Gd-doped wurtzite Ga0.75Sc0.25N with Gd on 2.08% of cation sites, zero pressure, one Ga35Sc12GdN48 SQS, single-domain state by DFT (r2SCAN) (remark: the same calculation in r2SCAN+rVV10 missed its lab check) => piezoelectric coefficient d33 9.0 pm/V, piezoelectric coefficient d31 -3.6 pm/V, piezoelectric coefficient d15 -3.4 pm/V, d33,f piezo coefficient of a clamped thin film (c-axis direction) 5.73 pm/V
polar Pca2₁ phase of ZrO2 with 6.25 cat.% Sr and 6.25 cat.% Mo, zero stress, single Zr28Sr2Mo2O64 SQS, single domain, axis 1 ∥ long axis, axis 3 ∥ P (fluorite reference) by DFT (PBEsol) (remark: not checked against measurements; uncertain, as one strain is very soft; functionals disagree widely) => piezoelectric coefficient d33 -4.4 pm/V